[PET-OMat-S (machine-learned potential)] Co2FeAl (Cmmm): energy relative to the Cmmm order with 50% unlike pairs = -1.532 meV/atom